{"compound": "NaCeS2 (0001) surface", "space_group": "R-3m, rhombohedral", "method": "r2SCAN meta-GGA", "surface energy γ [J/m2]": 0.48}